Computed values

Task: estimate the PET-OMAD-S (machine-learned potential) result for Ca2SeH2 (space group #139) (with the lattice vectors of Sr2SeH2) (remark: without LO-TO splitting).
Answer: highest phonon wavenumber at q = 0 (without LO–TO splitting) 823 cm^-1